Simulation summary

crystal, space group, method, remark, result
MnSi, Pm-3m, r²SCAN, doubtful, "shear modulus (VRH average) 129.2 GPa; E_VRH 331.9 GPa; elastic constant C11 392.7 GPa; elastic constant C44 151.7 GPa; Hill-averaged Poisson ratio 0.285; speed of sound (longitudinal, polycrystalline) 8.120 km/s"
tetragonal ordered In0.5Al0.5P0.5Sb0.5, P-4m2, mBEEF, -, enthalpy of formation -0.31 eV atom⁻¹